Simulation summary

Sm₂Co₃Ge₅ [Ibam] by r²SCAN → number of electrons in occupied 5d states per Sm atom 2.4, centroid of the occupied Sm 5d PDOS (EF = 0) -2.90 eV, number of electrons in occupied 3d states per Co atom 8.0, centroid of the occupied Co 3d PDOS (EF = 0) -1.65 eV, number of electrons in occupied 4s states per Ge atom 1.4, centroid of the occupied Ge 4s PDOS (EF = 0) -8.92 eV
CoMn5O12 [C2/m] by r2SCAN+U+rVV10 → ΔHf -1.61 eV per atom
Ti₂VPd₉ [P4/mmm] by r²SCAN → number of electrons in occupied 3d states per Ti atom 2.6, centroid of the occupied Ti 3d PDOS (EF = 0) -2.72 eV, number of electrons in occupied 3d states per V atom 3.6, centroid of the occupied V 3d PDOS (EF = 0) -1.84 eV, number of electrons in occupied 4d states per Pd atom 9.3, centroid of the occupied Pd 4d PDOS (EF = 0) -3.30 eV
Ni₇(PO₄)₆ [P-1] by r2SCAN+U → ΔHf -1.86 eV per atom
Fr₂K₅O₂Br₃ [I4/mmm] by HSE06 → calculated min. direct gap 2.16 eV, calculated E_gap with SO coupling 2.14 eV, calculated Eg^dir (with SOC) 2.14 eV
Sc₄AsP₃ [Cmmm] by r²SCAN → mean ε2 over 800–2500 nm (interband only, no Drude term) 7.9
BaGa₂ [Imma] by r²SCAN → interband imaginary permittivity ε″ at 3 eV 20, interband imaginary permittivity ε″ at 5 eV 4.3
TaNb₁₄Ge [P4/mmm] by r²SCAN → ΔHf -0.05 eV per atom
Hf₃Ru₃Ge₂Si [P-62m], 99Ru Mössbauer spectrum by r²SCAN → Ru isomer shift δ (vs. Ru metal) -0.30 mm/s, nuclear quadrupole coupling constant of ruthenium 0.13 mm/s, principal EFG component Vzz at the Ru site 1.68 ×10²¹ V/m², η of the EFG at Ru 0.51
GaAlBr₄ [Pnna] by r2SCAN+rVV10 → mean atoms-in-molecules (AIM) charge on Ga 0.71 e, mean atoms-in-molecules (AIM) charge on Al 2.36 e, mean atoms-in-molecules (AIM) charge on Br -0.77 e
cesium hexafluororhenate(IV) (Cs₂ReF₆) [P-3m1] by r²SCAN → atomic volume 18.9 Å³ per atom
tripotassium vanadate (K₃VO₄) [I-42m] by r²SCAN → in-plane (ab) hole effective mass 16 m0, mh* (∥ c) 4.8 m0